β-Ga2O3 (space group C2/m, no. 12), Li incorporated on the Ga sublattice complexed with a H interstitial defect, on the Ga site with 4 O neighbours at a mean 1.84 Å, net spin 2 μB at charge +1 and 1 μB at charge 0 by r²SCAN + one-dimensional multiphonon theory with HSE06 coupling (remark: the host also self-traps holes; from an extrapolated curve; such values missed their lab check badly, and real capture can be far faster) -> direct multiphonon capture cross-section at 300 K (hole capture at charge 0) 2.9e-16 cm²
hydroxylated α-cristobalite SiO2(101) (single silanols, 4.9 OH/nm²), band of the skeletal bend at N bonded to two C and Hf (mixed with the Hf-N stretch of N bonded to two C and Hf; rock of CH3 bonded to N; one mode per cell) at the reacting site after the step O-H* + HfCp(NMe2)3 → O-Hf(NMe2)3* + CpH, 1.6 nm² cell by DFT (PBEsol) (remark: not checked against measurements; the product may have lower forms; rough, from few k-points) -> infrared intensity (per cell, summed over both in-plane directions) 31 km/mol
hexagonal SiC (4H, P6₃mc) with 3.0×10²¹ O atoms/cm³ occupying 6.25% of the Si positions, periodic array of neutral dopants, site beside 4 C (quasi-cubic), at the undoped r2SCAN lattice, site symmetry m, no spin-orbit coupling by DFT (r2SCAN) (remark: not checked against measurements; the structure may be peculiar to so small a cell; another form is close in energy, and other methods may prefer it) -> shift of the conduction band edge on doping (aligned at the host's cores) 0.284 eV, spectral weight kept by the conduction band edge 81 %, share of the conduction band edge on O 2.0 %
V substituting for Zr in amorphous Cu50Zr50, mean over sites by PBEsol on r²SCAN geometries (remark: not checked against measurements; a learned potential made the glass; only 1 site gave a value) -> substitution energy (against bulk V and bulk Zr) 0.97 eV
O vacancy with added NH near the interface of SiO2 on Si0.5Ge0.5(001) strained to Si, 0.3 Å into the Si0.5Ge0.5 from interface 1 by TASK (remark: one site in one model; shallow levels aren't counted) -> stable charge across the gap of Si0.5Ge0.5 0.00 e
h-BN (space group P63/mmc, no. 194), Be incorporated on the B sublattice complexed with N on the B site, at the measured lattice, charge 0, spin 1/2, about Cs symmetry, nucleus: N with 1 N at 1.38 Å and 2 B at 1.46 to 1.48 Å, 1.38 Å from the atom with the most spin by r²SCAN on HSE06 geometries -> quadrupole coupling eQVzz/h of ¹⁴N 5.20 MHz, net spin on the atom (in its Voronoi cell) 0.074 electrons
amorphous oxide of In and Ga in the atomic ratio 1:2, Ga atom (bonded to 5 O; 2.72 Å from the defect) at an O vacancy holding two H (charge +2; as one H on metal and a hydroxyl; the missing O was bonded to 2 In and 1 Ga; nearest metals Ga at 1.9 Å, In at 2.3 Å, In at 2.4 Å, In at 3.4 Å and Ga at 3.5 Å) by LAK on r²SCAN geometries (remark: such values missed their lab check; a learned potential made the glass; includes a lasting rearrangement of the glass) -> quadrupole coupling C_Q of ⁷¹Ga 25.0 MHz
bare HfO2(-111) in the monoclinic phase, reaction AlMe2Cl → AlMeCl* + Me* (dissociative adsorption), 1.31 nm² cell by rev-vdW-DF2//r²SCAN+rVV10 (remark: r2SCAN+rVV10 missed its lab check on barriers; a higher saddle may lie on the way; other bonds change too) -> activation barrier (from the adsorbed state) 0.70 eV, transition-state energy (relative to the separated reactants) -1.88 eV, reverse barrier 0.10 eV